1. (C, O)-codoped wurtzite Al₀.₇₅Sc₀.₂₅N (4.17% and 4.17% of anion sites, respectively), 0 GPa, Al₃₆Sc₁₂C₂N₄₄O₂ quasirandom supercell, single configuration, one polar domain: r²SCAN+rVV10 (remark: this method missed its lab check) piezoelectric coefficient d33 17.1 pm/V, piezoelectric coefficient d31 -6.1 pm/V, piezoelectric coefficient d15 -2.3 pm/V, effective d33,f of a film clamped by its substrate, along c 10.58 pm/V
2. Ga and Y co-doped wurtzite AlN (4.17% and 4.17% of cation sites, respectively), 0 GPa, Al₄₄Ga₂Y₂N₄₈ quasirandom supercell, single configuration, one polar domain: GGA-PBEsol (remark: the same calculation in r2SCAN+rVV10 missed its lab check) piezoelectric coefficient d33 6.9 pm/V, piezoelectric coefficient d31 -2.9 pm/V, piezoelectric coefficient d15 -3.6 pm/V, effective d33,f of a film clamped by its substrate, along c 4.92 pm/V
3. scandium-doped wurtzite GaN (29.2% of cation sites), 0 GPa, Ga₃₄Sc₁₄N₄₈ quasirandom supercell, single configuration, one polar domain: r²SCAN+rVV10 (remark: this method missed its lab check) piezoelectric coefficient d33 10.0 pm/V, piezoelectric coefficient d31 -4.0 pm/V, piezoelectric coefficient d15 -3.4 pm/V, effective d33,f of a film clamped by its substrate, along c 6.14 pm/V
4. ZrO₂ (polar orthorhombic Pca2₁) doped with Co on 3.12% of the cation sublattice and charge-balanced by vacancies on 1.56% of O sites, fully relaxed, one Zr₃₁CoO₆₃ special quasirandom structure (SQS), single-domain, x_1 along the long axis and x_3 along P, with P referenced to fluorite: r²SCAN+rVV10 (remark: not checked against measurements) piezoelectric coefficient d33 -2.3 pm/V, piezoelectric coefficient d31 -2.3 pm/V, piezoelectric coefficient d32 -3.6 pm/V, piezoelectric coefficient d15 -3.1 pm/V, piezoelectric coefficient d24 8.6 pm/V, effective d33,f of a film clamped by its substrate, along c -4.14 pm/V
5. La/F co-substituted polar orthorhombic ZrO₂, La at 6.25% of the cation sublattice and F at 3.12% of the anion sublattice, fully relaxed, one Zr₃₀La₂O₆₂F₂ special quasirandom structure (SQS), single-domain, x_1 along the long axis and x_3 along P, with P referenced to fluorite: HSE (remark: not checked against measurements) piezoelectric coefficient d33 -1.8 pm/V, piezoelectric coefficient d31 -5.8 pm/V, piezoelectric coefficient d32 -1.7 pm/V, piezoelectric coefficient d15 -5.3 pm/V, piezoelectric coefficient d24 8.4 pm/V, effective d33,f of a film clamped by its substrate, along c -3.81 pm/V
6. antimony-doped wurtzite GaN (4.17% of cation sites), 0 GPa, Ga₄₆Sb₂N₄₈ quasirandom supercell, single configuration, one polar domain: DFT-LDA (remark: the same calculation in r2SCAN+rVV10 missed its lab check; functionals disagree widely) piezoelectric coefficient d33 1.3 pm/V, effective d33,f of a film clamped by its substrate, along c 0.68 pm/V
7. wurtzite AlN with Mg on 8.33% of the cation sites and Ge on 8.33% of the cation sites, stress-free, one quasi-random Al40Mg4Ge4N48 cell, single domain: r²SCAN (remark: the same calculation in r2SCAN+rVV10 missed its lab check) piezoelectric coefficient d33 5.1 pm/V, piezoelectric coefficient d31 -2.1 pm/V, piezoelectric coefficient d15 -2.7 pm/V, effective d33,f of a film clamped by its substrate, along c 3.93 pm/V
8. Mg and Si co-doped wurtzite GaN (25% and 25% of cation sites, respectively), 0 GPa, Ga₂₄Mg₁₂Si₁₂N₄₈ quasirandom supercell, single configuration, one polar domain: r²SCAN (remark: the same calculation in r2SCAN+rVV10 missed its lab check) piezoelectric coefficient d33 4.0 pm/V, piezoelectric coefficient d31 -1.8 pm/V, piezoelectric coefficient d15 -2.6 pm/V, effective d33,f of a film clamped by its substrate, along c 2.99 pm/V
9. wurtzite Al0.83Sc0.17N with Y on 8.33% of the cation sites, stress-free, one quasi-random Al36Sc8Y4N48 cell, single domain: DFT-LDA (remark: the same calculation in r2SCAN+rVV10 missed its lab check) piezoelectric coefficient d33 18.0 pm/V, piezoelectric coefficient d31 -6.9 pm/V, piezoelectric coefficient d15 -3.6 pm/V, effective d33,f of a film clamped by its substrate, along c 10.23 pm/V
10. wurtzite Al₀.₆₇Sc₀.₃₃N co-doped with Si on 2.08% of cation sites and C on 2.08% of anion sites, 0 GPa, Al₃₁Sc₁₆SiCN₄₇ quasirandom supercell, single configuration, one polar domain: r²SCAN+rVV10 (remark: this method missed its lab check) piezoelectric coefficient d33 22.4 pm/V, piezoelectric coefficient d31 -8.1 pm/V, piezoelectric coefficient d15 -2.3 pm/V, effective d33,f of a film clamped by its substrate, along c 12.14 pm/V
11. HfO₂ (polar orthorhombic Pca2₁) doped with La on 18.8% of the cation sublattice and charge-balanced by vacancies on 4.69% of O sites, fully relaxed, one Hf₂₆La₆O₆₁ special quasirandom structure (SQS), single-domain, x_1 along the long axis and x_3 along P, with P referenced to fluorite: r²SCAN (remark: not checked against measurements; the polar phase is strongly distorted) piezoelectric coefficient d33 -1.4 pm/V, piezoelectric coefficient d31 -3.0 pm/V, piezoelectric coefficient d32 -0.9 pm/V, piezoelectric coefficient d15 0.8 pm/V, piezoelectric coefficient d24 4.6 pm/V, effective d33,f of a film clamped by its substrate, along c -2.65 pm/V
12. ZrO₂ (polar orthorhombic Pca2₁) doped with Gd on 12.5% of the cation sublattice and charge-balanced by vacancies on 3.12% of O sites, fully relaxed, one Zr₂₈Gd₄O₆₂ special quasirandom structure (SQS), single-domain, x_1 along the long axis and x_3 along P, with P referenced to fluorite: HSE (remark: not checked against measurements; a more distorted form of the stress-free polar phase is lower) piezoelectric coefficient d33 -1.1 pm/V, piezoelectric coefficient d31 -1.1 pm/V, piezoelectric coefficient d32 -2.1 pm/V, piezoelectric coefficient d15 -0.8 pm/V, piezoelectric coefficient d24 10.2 pm/V, effective d33,f of a film clamped by its substrate, along c -2.09 pm/V
13. ZrO₂ (polar orthorhombic Pca2₁) doped with In on 6.25% of the cation sublattice and charge-balanced by vacancies on 1.56% of O sites, fully relaxed, one Zr₃₀In₂O₆₃ special quasirandom structure (SQS), single-domain, x_1 along the long axis and x_3 along P, with P referenced to fluorite: r²SCAN (remark: not checked against measurements) piezoelectric coefficient d33 -1.3 pm/V, piezoelectric coefficient d31 -3.6 pm/V, piezoelectric coefficient d32 -2.5 pm/V, piezoelectric coefficient d15 -2.7 pm/V, piezoelectric coefficient d24 8.8 pm/V, effective d33,f of a film clamped by its substrate, along c -3.17 pm/V
14. B4 Zn₀.₆₇Mg₀.₃₃O with 4.17 uncompensated O vacancies per 100 O sites, 0 GPa, Zn₃₂Mg₁₆O₄₆ quasirandom supercell, single configuration, one polar domain: r²SCAN+rVV10 (remark: this method missed its lab check) piezoelectric coefficient d33 15.6 pm/V, piezoelectric coefficient d31 -6.8 pm/V, piezoelectric coefficient d15 -9.1 pm/V, effective d33,f of a film clamped by its substrate, along c 8.02 pm/V
15. ZrO₂ (polar orthorhombic Pca2₁) doped with Cr on 18.8% of the cation sublattice and charge-balanced by vacancies on 4.69% of O sites, fully relaxed, one Zr₂₆Cr₆O₆₁ special quasirandom structure (SQS), single-domain, x_1 along the long axis and x_3 along P, with P referenced to fluorite: HSE (remark: not checked against measurements; the polar phase is strongly distorted) piezoelectric coefficient d33 -7.9 pm/V, piezoelectric coefficient d31 -4.0 pm/V, piezoelectric coefficient d32 -2.0 pm/V, piezoelectric coefficient d15 -2.8 pm/V, piezoelectric coefficient d24 2.0 pm/V, effective d33,f of a film clamped by its substrate, along c -8.50 pm/V
16. Gd/Ta co-substituted Pca2₁ ZrO₂ (Gd on 3.12% of cation sites, Ta on 3.12% of cation sites), fully relaxed, one Zr₃₀GdTaO₆₄ special quasirandom structure (SQS), single-domain, x_1 along the long axis and x_3 along P, with P referenced to fluorite: r²SCAN (remark: not checked against measurements) piezoelectric coefficient d33 -2.0 pm/V, piezoelectric coefficient d31 -4.5 pm/V, piezoelectric coefficient d32 -2.8 pm/V, piezoelectric coefficient d15 -3.9 pm/V, piezoelectric coefficient d24 9.0 pm/V, effective d33,f of a film clamped by its substrate, along c -4.19 pm/V
17. strontium-doped wurtzite Zn₀.₆₇Mg₀.₃₃O (8.33% of cation sites), 0 GPa, Zn₂₈Mg₁₆Sr₄O₄₈ quasirandom supercell, single configuration, one polar domain: r²SCAN+rVV10 (remark: this method missed its lab check) piezoelectric coefficient d33 19.9 pm/V, piezoelectric coefficient d31 -8.7 pm/V, piezoelectric coefficient d15 -13.4 pm/V, effective d33,f of a film clamped by its substrate, along c 9.40 pm/V
18. wurtzite AlN with B on 4.17% of the cation sites and Lu on 4.17% of the cation sites, stress-free, one quasi-random Al44B2Lu2N48 cell, single domain: DFT-LDA (remark: the same calculation in r2SCAN+rVV10 missed its lab check) piezoelectric coefficient d33 6.5 pm/V, piezoelectric coefficient d31 -2.7 pm/V, piezoelectric coefficient d15 -3.2 pm/V, effective d33,f of a film clamped by its substrate, along c 4.64 pm/V
19. polar orthorhombic (Pca21) ZrO2 with N on 3.12% of the anion sites and H on 3.12% of the anion sites, 0 GPa, relaxed Zr₃₂O₆₀N₂H₂ supercell, single domain, 1-axis on the long axis, 3-axis on the polarization vector as defined from cubic fluorite: r²SCAN (remark: not checked against measurements) piezoelectric coefficient d33 -0.8 pm/V, piezoelectric coefficient d31 -3.4 pm/V, piezoelectric coefficient d32 -3.1 pm/V, piezoelectric coefficient d15 -3.2 pm/V, piezoelectric coefficient d24 8.2 pm/V, effective d33,f of a film clamped by its substrate, along c -2.72 pm/V
20. Mg and Ge co-doped wurtzite GaN (16.7% and 16.7% of cation sites, respectively), 0 GPa, Ga₃₂Mg₈Ge₈N₄₈ quasirandom supercell, single configuration, one polar domain: GGA-PBEsol (remark: the same calculation in r2SCAN+rVV10 missed its lab check) piezoelectric coefficient d33 3.6 pm/V, piezoelectric coefficient d31 -1.8 pm/V, piezoelectric coefficient d15 -3.6 pm/V, effective d33,f of a film clamped by its substrate, along c 2.59 pm/V
21. polar orthorhombic (Pca21) ZrO2 with Y on 6.25% of the cation sites, Ce on 3.12% of the cation sites and compensating vacancies on 1.56% of the O sites, stress-free, one quasi-random Zr29Y2CeO63 cell, single domain, axis 1 the long one and 3 along the polarization as counted from fluorite: HSE (remark: not checked against measurements) piezoelectric coefficient d33 -1.3 pm/V, piezoelectric coefficient d31 -3.0 pm/V, piezoelectric coefficient d32 -2.7 pm/V, piezoelectric coefficient d15 -2.8 pm/V, piezoelectric coefficient d24 8.3 pm/V, effective d33,f of a film clamped by its substrate, along c -3.02 pm/V
22. dysprosium-doped wurtzite GaN (25% of cation sites), 0 GPa, Ga₃₆Dy₁₂N₄₈ quasirandom supercell, single configuration, one polar domain: r²SCAN+rVV10 (remark: this method missed its lab check) piezoelectric coefficient d33 10.2 pm/V, piezoelectric coefficient d31 -4.6 pm/V, piezoelectric coefficient d15 -4.9 pm/V, effective d33,f of a film clamped by its substrate, along c 5.98 pm/V
23. wurtzite Al₀.₇₅Sc₀.₂₅N co-doped with Hf on 2.08% of cation sites and C on 2.08% of anion sites, 0 GPa, Al₃₅Sc₁₂HfCN₄₇ quasirandom supercell, single configuration, one polar domain: DFT-LDA (remark: the same calculation in r2SCAN+rVV10 missed its lab check) piezoelectric coefficient d33 23.1 pm/V, piezoelectric coefficient d31 -8.3 pm/V, piezoelectric coefficient d15 -2.7 pm/V, effective d33,f of a film clamped by its substrate, along c 12.57 pm/V
24. boron-doped wurtzite Ga₀.₇₅Sc₀.₂₅N (8.33% of cation sites), 0 GPa, Ga₃₂Sc₁₂B₄N₄₈ quasirandom supercell, single configuration, one polar domain: GGA-PBEsol (remark: the same calculation in r2SCAN+rVV10 missed its lab check) piezoelectric coefficient d33 9.3 pm/V, piezoelectric coefficient d31 -3.7 pm/V, piezoelectric coefficient d15 -3.4 pm/V, effective d33,f of a film clamped by its substrate, along c 6.11 pm/V
25. polar orthorhombic (Pca2_1) Hf₀.₅Zr₀.₅O₂, Al on 3.12% of cation sites, Ga on 3.12% of cation sites, compensating O vacancies on 1.56% of O sites, fully relaxed, one Hf₁₅Zr₁₅AlGaO₆₃ special quasirandom structure (SQS), single-domain, x_1 along the long axis and x_3 along P, with P referenced to fluorite: HSE (remark: not checked against measurements) piezoelectric coefficient d33 -1.2 pm/V, piezoelectric coefficient d31 -5.3 pm/V, piezoelectric coefficient d32 -2.1 pm/V, piezoelectric coefficient d15 -5.6 pm/V, piezoelectric coefficient d24 12.1 pm/V, effective d33,f of a film clamped by its substrate, along c -3.05 pm/V
26. wurtzite GaN with Li on 4.17% of the cation sites and Nb on 4.17% of the cation sites, stress-free, one quasi-random Ga44Li2Nb2N48 cell, single domain: DFT-LDA (remark: the same calculation in r2SCAN+rVV10 missed its lab check) piezoelectric coefficient d33 3.5 pm/V, piezoelectric coefficient d31 -1.7 pm/V, piezoelectric coefficient d15 -3.4 pm/V, effective d33,f of a film clamped by its substrate, along c 2.54 pm/V
27. lutetium-doped wurtzite Ga₀.₇₅Sc₀.₂₅N (2.08% of cation sites), 0 GPa, Ga₃₅Sc₁₂LuN₄₈ quasirandom supercell, single configuration, one polar domain: r²SCAN (remark: the same calculation in r2SCAN+rVV10 missed its lab check) piezoelectric coefficient d33 8.9 pm/V, piezoelectric coefficient d31 -3.6 pm/V, piezoelectric coefficient d15 -3.2 pm/V, effective d33,f of a film clamped by its substrate, along c 5.69 pm/V
28. wurtzite AlN with Ca on 8.33% of the cation sites and Zr on 8.33% of the cation sites, stress-free, one quasi-random Al40Ca4Zr4N48 cell, single domain: GGA-PBEsol (remark: the same calculation in r2SCAN+rVV10 missed its lab check) piezoelectric coefficient d33 10.9 pm/V, piezoelectric coefficient d31 -4.4 pm/V, piezoelectric coefficient d15 -4.1 pm/V, effective d33,f of a film clamped by its substrate, along c 7.00 pm/V
29. yttrium-doped wurtzite AlN (25% of cation sites), 0 GPa, Al₃₆Y₁₂N₄₈ quasirandom supercell, single configuration, one polar domain: r²SCAN+rVV10 (remark: this method missed its lab check) piezoelectric coefficient d33 12.0 pm/V, piezoelectric coefficient d31 -5.2 pm/V, piezoelectric coefficient d15 -4.9 pm/V, effective d33,f of a film clamped by its substrate, along c 7.30 pm/V
30. HfO₂ (polar orthorhombic Pca2₁) doped with Er on 6.25% of the cation sublattice and charge-balanced by vacancies on 1.56% of O sites, fully relaxed, one Hf₃₀Er₂O₆₃ special quasirandom structure (SQS), single-domain, x_1 along the long axis and x_3 along P, with P referenced to fluorite: r²SCAN (remark: not checked against measurements) piezoelectric coefficient d33 -1.6 pm/V, piezoelectric coefficient d31 -3.1 pm/V, piezoelectric coefficient d32 -1.8 pm/V, piezoelectric coefficient d15 -3.1 pm/V, piezoelectric coefficient d24 6.6 pm/V, effective d33,f of a film clamped by its substrate, along c -3.04 pm/V
31. Zn and Hf co-doped wurtzite Al₀.₆₇Sc₀.₃₃N (2.08% and 2.08% of cation sites, respectively), 0 GPa, Al₃₀Sc₁₆HfZnN₄₈ quasirandom supercell, single configuration, one polar domain: HSE (remark: the same calculation in r2SCAN+rVV10 missed its lab check) piezoelectric coefficient d33 24.9 pm/V, piezoelectric coefficient d31 -8.8 pm/V, piezoelectric coefficient d15 -2.2 pm/V, effective d33,f of a film clamped by its substrate, along c 13.13 pm/V
32. polar o-phase of HfO₂ (space group Pca2_1) doped with Ta at 12.5% of cation sites and charge-balanced by vacancies on 3.12% of cation sites, fully relaxed, one Hf₂₇Ta₄O₆₄ special quasirandom structure (SQS), single-domain, x_1 along the long axis and x_3 along P, with P referenced to fluorite: GGA-PBEsol (remark: not checked against measurements) piezoelectric coefficient d33 -2.4 pm/V, piezoelectric coefficient d31 -3.5 pm/V, piezoelectric coefficient d32 -3.2 pm/V, piezoelectric coefficient d15 -2.2 pm/V, piezoelectric coefficient d24 6.1 pm/V, effective d33,f of a film clamped by its substrate, along c -4.41 pm/V